DFT results

We ran CCSD(T)//PBE0-D3(BJ) on the gas-phase reaction Rh(MeCp)(chd) + NH3 → Rh(NH2)(chd) + MeCpH (chd: 1,3-cyclohexadiene) (remark: not checked against measurements; the saddle lies below the separated products; the barrier from the reactants' complex may be much higher) and found that its one-step barrier height in enthalpy at 298 K with respect to the free reactants is 168.7 kJ mol⁻¹.